DFT results

compound  space group  method  remark  magnetic moment [μB/atom]
Ga2O7Sb2Sr  R32, no. 155  DFT-r2SCAN  -  0.0
rhombohedral MoS2  -  r2SCAN+D4  -  0.0
BaN2Si  Cmce, no. 64  r2SCAN+rVV10  -  0.0
Al3Ca2Li  R-3m, no. 166  DFT-r2SCAN  -  0.0
RhSn4  P3121, no. 152  DFT-r2SCAN  -  0.0
CoGeMg  Pnma, no. 62  DFT-r2SCAN  -  0.0
BaSrNCl  P21/m  DFT-PBEsol  -  0.0
MnTe2V  P-3m1, no. 164  r2SCAN+rVV10  -  0.0
BeBr5LiPd  C2/m, no. 12  r2SCAN+rVV10  -  0.0
B4Eu2OsRh4  Fmmm, no. 69  DFT-r2SCAN  -  1.2
Na5In2S2  Cmcm  r2SCAN+rVV10  -  0.0
AgTb2Zn  P4/mmm, no. 123  DFT-r2SCAN  4f moments left out  0.0
IrN2Th2  I4/mmm, no. 139  DFT-PBEsol  -  0.0
Ni11P5  R3, no. 146  DFT-r2SCAN  -  0.0
Ca2HfO6Ti  R3, no. 146  DFT-r2SCAN  -  0.0
CaN2Zn2  P-3m1, no. 164  r2SCAN+rVV10  -  0.0
PdTe6Th2  C2/m, no. 12  r2SCAN+rVV10  -  0.0
LiAlO2  Pna21  DFT-r2SCAN  -  0.0
VO(PO4)  P4/n  DFT-r2SCAN  -  0.0
AsCaLi  Pnma, no. 62  HSE06+D3  -  0.0
ilmenite-type CdO3Sn  -  DFT-r2SCAN  -  0.0
β-Li3O4Ta  -  r2SCAN+rVV10  -  0.0
O5Ta4  Cmmm, no. 65  r2SCAN+rVV10  -  0.0
RhSbTh  P63mc, no. 186  DFT-r2SCAN  -  0.0